DFT results

non-crystalline In–Ga–Zn oxide with [In]:[Ga]:[Zn] = 1:3:2, In atom (bonded to 5 O at 2.05 to 2.32 Å), melt-quench model no. 7, without defects | r2SCAN with semicore states (remark: such values missed their lab check, which had only other elements; a learned potential made the glass) | C_Q (e²qQ/h) of ¹¹⁵In -380 MHz
amorphous InGaZnO4 with 6.9 OH per nm², surface O atom (bonded to Ga and In, and to Al of the adsorbate; 0.4 Å below the adsorbate-free surface's top heavy atom; one of 2 alike) beside the adsorbed product of the step O-H* + O-AlMe2* → (O)2AlMe* + CH4 (earlier: AlMe3 monomer binds at O-H and loses Me as CH4), coverage 0.86 per nm² | r2SCAN on r2SCAN+rVV10 geometries (remark: one small patch, and a learned potential made the glass; the surface is metastable, as it has a lower form; the product may have lower forms) | Bader charge on O in the ground state -1.36 e | Bader charge on O in the core-hole state, including the charge of the hole -0.82 e
capacitor at V = 0 (film: wurtzite AlN (0001), both electrodes: NbN (111) with N termination), 8 cation monolayers, single-domain state, abrupt contacts to rs-NbN strained onto the film | self-consistent HSE06 on r2SCAN+rVV10 geometries (remark: the same calculation in HSE06 missed its lab check; an electrode reconstructed; a hybrid is unreliable in the metal) | electron Schottky barrier height with polarization pointing away from the interface 4.66 eV | electron Schottky barrier height with polarization pointing toward the interface 3.52 eV | hole Schottky barrier height with polarization pointing away from the interface 0.98 eV | Φp (P pointing toward the interface) 2.12 eV
hydroxylated m-ZrO2(-111) with 4.5 bridging OH/nm², HfI4 adsorbed, 1.33 nm² of surface per supercell | r2SCAN+rVV10 (remark: includes a rearrangement of the surface) | Δμ per cell on adsorption (positive for positive end outward) -1.03 e Å | zero-point energy (ZPE) contribution to the adsorption energy 0.00 eV | harmonic ΔS of adsorption at 250 °C and 1 bar -193 J/(mol K)
Hf-doped InGaZnO4 (R3m, 11.1% of In sites substituted, 1.4×10²¹ cm⁻³), non-SOC calculation, crystal with distinct Ga and Zn layers, ordered array of charge-neutral dopants, local symmetry Cs, undoped lattice constants from r2SCAN | LAK on r2SCAN geometries (remark: not checked against measurements; another form is close in energy, and other methods may prefer it) | change in VBM energy due to doping, with the host atom cores as reference 0.013 eV | VBM spectral weight 99 % | Hf contribution to the valence band maximum 0.0 % | conduction-band shift ΔEc relative to the undoped crystal, aligned at the host cores 0.054 eV | retained spectral weight at the conduction band minimum (CBM) 99 % | proportion of the CBM wavefunction residing on Hf 1.2 %
elementary step CH2CH* + O* → CH2C* + OH* on W(110) | optB88-vdW//rev-vdW-DF2 (remark: the same calculation in rev-vdW-DF2 missed its lab check) | activation barrier with respect to the separately adsorbed reactants 1.69 eV
isolated neutral Ar–Zn atom pair, lowest electronic state obtained, classical binary collision, repulsive part of the potential only, zinc on argon at rest, incident energy in the lab frame | scalar-relativistic r2SCAN (remark: not checked against measurements) | elastic stopping cross section at 264 eV 418 eV Å² | elastic stopping cross section at 791 eV 720 eV Å² | elastic stopping cross section at 2637 eV 1250 eV Å² | elastic stopping cross section at 7910 eV 1820 eV Å²
zinc-blende SiGe, tin hopping between interstitial positions, an ordered alloy, path: the lowest for long-range travel, charge 0 | DFT-PBEsol (remark: a rival form or path lies close; not checked against measurements) | migration volume ΔVm = ∂Em/∂P -0.9 Å3 | biaxial strain sensitivity of the activation energy for migration, (001) plane, tension positive, signed minimum over orientations -57 meV/% | strain derivative of the migration barrier for biaxial strain in the (001) plane (tensile positive), maximum over orientations 40 meV/% | minimum strain derivative of the migration barrier over orientations, uniaxial stress along [110] (tensile strain positive) -112 meV/% | largest (most positive) strain coefficient of the migration energy among orientations, under uniaxial tension along [110] 75 meV/%
the gas-phase reaction AsH2(NHMe) → AsH3 + HN=CH2 | CCSD(T)//PBE0-D3(BJ) (remark: not checked against measurements) | enthalpy of activation at 298 K (one step) 261.7 kJ mol⁻¹
Rh2Si (Pnma), point defect Si_Rh, 4-fold Wyckoff position with site symmetry .m., lowest-energy such configuration found | RPBE + dilute-defect thermodynamics with r2SCAN vibrations (remark: not checked against measurements) | log10 ceq (per lattice site) at 400 °C, stoichiometric composition -16.8 | lg cd at thermal equilibrium, 400 °C, +0.2 at.% Rh off stoichiometry, cd per lattice site -24.1 | lg cd at thermal equilibrium, 400 °C, +0.2 at.% Si off stoichiometry, cd per lattice site -2.8
Hf(SH) → Hf + SH (gas phase) | r2SCAN-D4//ωB97X-D3(BJ) (remark: not checked against measurements; an atom's spin-orbit lowering may be too small; the neutral has a lower form) | bond dissociation energy (BDE) at 0 K 3.83 eV
gas-phase reaction Zr(SiH3)(OMe)3 → Zr(OMe)3 + SiH3 | PBE0-D3(BJ) | d_reactant(Zr-Si), leaving ligand 2.775 angstrom | total Mayer-Wiberg bond order to the leaving ligand 0.84 | relaxed force constant of the dissociating bond 102 N/m | Q_Bader(L), L = leaving ligand, reactant geometry -0.50 e | electronic bond dissociation energy without fragment relaxation 278 kJ mol⁻¹
amorphous In-Zn-O with In:Zn = 1:3, O atom (bonded to 2 In and 2 Zn at 2.00 to 2.34 Å), melt-quench model no. 4, without defects | LAK on r2SCAN geometries (remark: such values missed their lab check; a learned potential made the glass) | ¹⁷O quadrupole coupling C_Q (eQV_zz/h) -1.35 MHz
AuLu2 (Pnma), r²SCAN geometry, b < a < c setting | DFT-r2SCAN | mean Fermi velocity vF 3.40 ×10⁵ m/s
α-Al2O3 (0001) (hydroxylated, bridging OH: 15.3 nm⁻²), surface O atom (bonded to 2 Al, and to Al of the adsorbate; accepting an H bond from O; level with the adsorbate-free surface's top heavy atom; one of 2 alike) beside the adsorbed product of the step O-H* + O-AlMe2* → (O)2AlMe* + CH4 (earlier: AlMe3 monomer binds at O-H and loses Me as CH4), at a coverage of 0.73/nm² | r2SCAN+rVV10 (remark: the product may have lower forms) | d_min(O–Al) 1.77 angstrom | longest O-Al bond distance 1.95 angstrom | length of the O-Al bond to the adsorbed species 1.75 angstrom | H···A distance as acceptor A in O–H···A 2.21 angstrom
O-precovered Ru(0001) (0.25 ML, hcp sites, 2×2), C atom (bonded to 2 H and C, and to Ru of the surface; one of 2 alike) of intact adsorbed C2H4, at a coverage of 0.99/nm² | r2SCAN+rVV10 | d_min(C–H) 1.08 angstrom | longest C-H bond distance 1.09 angstrom | r(C-C) 1.40 angstrom | distance from adsorbate C to the bonded surface Ru atom 2.27 angstrom | height h above the top non-H atom of the adsorbate-free slab 1.1 angstrom
perovskite SrTiO3 with 3 Ba for Sr in 4 formula units, lowest arrangement found, (110) film at 0% biaxial strain, space group Pm, pseudocubic axes a ≤ b | DFT-PBEsol (remark: the same calculation in r2SCAN+rVV10 missed its lab check; for one orientation of the dopants; the cell is polar, so this may be a frozen ferroelectric's response; r2SCAN+rVV10 missed a lab check of how strain shifts anatase's soft mode; omits the quantum motion that keeps real SrTiO3 non-polar) | soft-mode frequency ωs in the a direction 156 cm-1 | polar soft-mode frequency ωSM along b 156 cm-1 | c-axis soft-mode frequency 157 cm-1 | soft-mode share of the a-axis lattice permittivity 0.21 | soft-mode fraction of the ionic dielectric constant along b 0.21 | ratio of the soft-mode dielectric strength to the ionic permittivity along c 0.29
uncovered (110) face of molybdenum, C atom (bonded to H, N and C) of intact adsorbed pyridine, at a coverage of 0.89/nm² | r2SCAN ΔSCF on r2SCAN+rVV10 geometries (remark: not checked against measurements) | core-level C 1s binding-energy shift (relative to C bonded to H, N and C in gaseous pyridine, after adding the adsorbate-free surface's work function) -1.56 eV | initial-state part of the C 1s shift (relative to C bonded to H, N and C in gaseous pyridine, after adding the adsorbate-free surface's work function) 1.56 eV | final-state (screening) part of the C 1s shift (relative to C bonded to H, N and C in gaseous pyridine, after adding the adsorbate-free surface's work function) -3.12 eV
Zr_Ru in a-Ru50Ta50, avg. over sites | PBEsol on r2SCAN geometries (remark: not checked against measurements; a learned potential made the glass; only 2 sites gave a value) | substitutional defect formation energy (bulk Zr and bulk Ru reservoirs) 0.74 eV
(100)-oriented nickel with a clean surface, etch step HCl(g) → Cl (on 4 Ni) + H (on 2 Ni) (HCl breaking its H-Cl bond), periodic surface cell, 0.96 nm² in area | rev-vdW-DF2//r2SCAN+rVV10 (remark: not checked against measurements) | reaction energy with the separated reactants as the zero of energy -2.06 eV
gas-phase reaction W2O2F8 → 2 WOF4 | ωB97M-V//PBE0-D3(BJ) (remark: not checked against measurements) | Δ_dissH(298 K) 62.0 kJ mol⁻¹
first transition state in the aqueous cleavage of the Si-Si bond of Si(SiH3)F2-SiH3 (a cluster model of silicon) by HF2⁻, 3 further explicit waters, etchant at 1 mol/L, associative path; at this point: Si-F forms | B3LYP-D4/C-PCM (remark: the vibrations don't confirm a saddle) | interatomic distance r(Si-Si) for the bond to the departing group 2.345 angstrom | magnitude of the imaginary frequency ν‡ 20 cm-1 | Si-F distance (forming bond) 2.227 angstrom | angle θ between the incipient bond and the bond to the leaving group (LG) 80 °
splitting of surface-bound COOH into surface-bound CO2 and one hydrogen adatom on the molybdenum/silicon-terminated (110) face of tetragonal MoSi2 | rev-vdW-DF2 (remark: this method missed its lab check) | ETS − EIS, with the adsorbed reactant as initial state 0.85 eV
wurtzite AlN with Nd on 33.3% of the cation sites, stress-free, one quasi-random Al32Nd16N48 cell | DFT-HSE06 (remark: this method missed its lab check; 4f levels left out) | calculated energy band gap (counting any defect levels) 3.28 eV
elementary step Al(CH3)3Cl* + * → Al(CH3)2Cl* + CH3* on Co(0001) | harmonic transition-state theory on rev-vdW-DF2 (remark: this method missed its lab check on barriers; a bond is so stretched that an adsorbate may be little more than its pieces; a reactant or product has no intact minimum) | 200 °C forward rate constant, log10(k/s⁻¹) 11.6 | 300 °C forward rate constant, log10(k/s⁻¹) 11.8 | 400 °C forward rate constant, log10(k/s⁻¹) 11.8
gas-phase ligand exchange Ru(C2H5)Cp(CO)2 + SiH2Cl2 → RuHCp(CO)2 + SiHCl2CH2CH3 | ωB97X-D3(BJ) | new Ru–H bond length in the first product 1.58 angstrom | Mayer bond order between the newly bonded Ru and H atoms in the first product 0.82 | partial atomic charge (Hirshfeld) on Ru in product 1 0.26 e | r_Si–C (new bond in product 2) 1.85 angstrom | MBO(Si–C) for the new bond in the second product 1.10 | Si Hirshfeld charge (product 2) 0.36 e
non-crystalline In–Ga–Zn oxide with [In]:[Ga]:[Zn] = 2:1:2, O atom (bonded to 4 In; 3.66 Å from the defect) at an O vacancy (charge 0; the missing O was bonded to 2 In, 1 Ga and 1 Zn; nearest metals Zn at 1.5 Å, In at 1.9 Å, Ga at 2.5 Å, In at 2.6 Å and Zn at 3.1 Å) | DFT-r2SCAN (remark: not checked against measurements; a learned potential made the glass; with the core hole its sign may differ) | initial-state oxygen 1s core-electron binding energy minus its mean value in the film without defects 0.51 eV | O 1s binding energy shift without final-state effects, relative to the same atom in the absence of the defect -0.16 eV
baddeleyite-type HfO2, H_i–F_O, at the O site with 3 Hf neighbors (average distance 2.08 Å), spin moment 0 μB in the +2 charge state and 1 μB in the +1 charge state | HISS (remark: one charge is never the lowest (negative U); the pair isn't bound at some charges; such values missed their lab check) | vertical electron photoionization energy of the defect in charge state +1 1.65 eV
bixbyite In2O3 (Ia-3), Y on In's site, charge +1, spin 1/2, on the In site with 6 O at a mean 2.19 Å, about C2 symmetry, nucleus: Y with 6 O at 2.19 to 2.30 Å, part of the defect, 3.69 Å from the atom with the most spin | PBEsol on HSE06 geometries | net unpaired spin inside the atomic Voronoi polyhedron 0.000 electrons
Sn at the Σ5 symmetric tilt grain boundary on the (210) plane with [001] tilt axis in fcc Ir, solute on the Ir site 1.9 Å away from the interface plane, boundary area of 0.83 nm² per solute atom | DFT-r2SCAN (remark: this method missed its lab check) | E_seg vs. substitutional solute in bulk Ir (E_seg < 0: segregation favored) -0.74 eV
TaNi3 (Pmmn), r2SCAN structure, axes a < c < b | LAK + Boltzmann transport with a constant relaxation time (remark: the same calculation in r2SCAN missed its lab check on Hall coefficients for a constant mean free path; so anisotropic that a polycrystal's value can lie far from the mean) | weak-field ordinary Hall coefficient at 295 K with the magnetic field along the a axis 7.27 ×10⁻¹⁰ m³/C | ordinary Hall coefficient R0 at 295 K in a weak field parallel to b (negative for electron-like carriers) 1.97 ×10⁻¹⁰ m³/C | weak-field ordinary Hall constant at 295 K for a c-axis field (positive if hole-like) 2.41 ×10⁻¹⁰ m³/C | directionally averaged low-field Hall coefficient R0 at T = 295 K 3.88 ×10⁻¹⁰ m³/C
non-crystalline In–Ga–Zn oxide with [In]:[Ga]:[Zn] = 5:1:6, Zn atom (bonded to 4 O; 3.26 Å from the defect) at interstitial H (charge -1; as a hydroxyl; nearest metals In at 2.6 Å, Zn at 2.6 Å, In at 2.7 Å, Zn at 2.7 Å and In at 2.8 Å) | DFT-r2SCAN (remark: such values missed their lab check; a learned potential made the glass; the structure isn't a minimum in HSE06; it may ionize in a larger cell; metals trap two of the electrons, and in HSE06 such forms are almost never as stable as charge +1) | ⁶⁷Zn quadrupole coupling constant (C_Q) -21.8 MHz | electric-field-gradient (EFG) asymmetry η 0.25